cadmium rhodium selenide (CdRh2Se4) (Fd-3m) / DD-r2SCANH with spin-orbit coupling / computed band gap E_g: 1.0 eV
lithium thallium silver telluride (LiTl2AgTe2) (P-4m2) / HSE06 / computed band gap E_g: 1.0 eV
potassium platinum thallium boride (KPt6TlB2) (P6/mmm) / r²SCAN / computed band gap E_g: 0.0 eV
SrAuO2I (Cmcm) / HSE06 / computed band gap E_g: 2.5 eV